Simulation summary

[DFT (r2SCAN)] P at the Σ7(321)[-111] symmetric tilt GB in bcc Mo, substitutional at Mo site, 5.38 solute atoms/nm² (remark: the solute changed the boundary's structure): minimum P-Mo distance = 2.39 angstrom, d_min(P-P) = 2.73 angstrom, net atomic charge of the P solute from Bader analysis = -0.95 e, extra boundary-normal displacement of the grains compared with the clean boundary (positive = expansion) = -0.34 angstrom